{"compound": "PtCoO2", "space_group": "R-3m", "method": "DFT (PBE)", "mean density of states in a window of roughly ±0.4 eV centred on E_F [states/eV per atom]": 0.245}
{"compound": "MoN (molybdenum mononitride)", "space_group": "P6_3/mmc", "method": "DFT-LDA", "mean density of states in a window of roughly ±0.4 eV centred on E_F [states/eV per atom]": 0.447}
{"compound": "delta′-niobium(III) nitride", "method": "PW91", "mean density of states in a window of roughly ±0.4 eV centred on E_F [states/eV per atom]": 0.212}
{"compound": "YGa2", "space_group": "P6/mmm", "system": "point defect Al_Ga, 1/16 substitution", "method": "DFT (r2SCAN)", "mean density of states in a window of roughly ±0.4 eV centred on E_F [states/eV per atom]": 0.421}
{"compound": "HfZrNb2O8", "space_group": "Pmm2", "system": "neutral O vacancy (site 4 of 6), 24-atom cell", "method": "DFT (PBE)", "mean density of states in a window of roughly ±0.4 eV centred on E_F [states/eV per atom]": 0.313}
{"compound": "HfReSi", "space_group": "P31m", "system": "neutral point defect V_Hf, 27-atom host supercell", "method": "optB88-vdW", "mean density of states in a window of roughly ±0.4 eV centred on E_F [states/eV per atom]": 0.525}
{"compound": "Ta3Hf2C5", "space_group": "I4/mmm", "system": "O substituting for C (next to 6 Ta), 20% O", "method": "DFT (PBEsol)", "mean density of states in a window of roughly ±0.4 eV centred on E_F [states/eV per atom]": 0.400}
{"compound": "W14TaMo", "space_group": "I-42m", "method": "LAK", "mean density of states in a window of roughly ±0.4 eV centred on E_F [states/eV per atom]": 0.350}
{"compound": "TaMoSTe3", "space_group": "P3m1", "method": "rev-vdW-DF2", "remark": "doubtful", "mean density of states in a window of roughly ±0.4 eV centred on E_F [states/eV per atom]": 0.495}
{"compound": "GeSi2C2Sn", "space_group": "I-4m2", "system": "neutral point defect V_Si, 30-atom host supercell", "method": "DFT (r2SCAN)", "mean density of states in a window of roughly ±0.4 eV centred on E_F [states/eV per atom]": 0.161}
{"compound": "Al3VO6", "space_group": "R-3", "method": "DFT (PBEsol)", "remark": "doubtful", "mean density of states in a window of roughly ±0.4 eV centred on E_F [states/eV per atom]": 0.188, "spin polarization around the Fermi energy [%]": 85.31}
{"compound": "Nb2CN", "space_group": "Pmm2", "system": "neutral point defect V_Nb (next to 4 C and 2 N), 32-atom host supercell", "method": "DFT (r2SCAN)", "mean density of states in a window of roughly ±0.4 eV centred on E_F [states/eV per atom]": 0.435}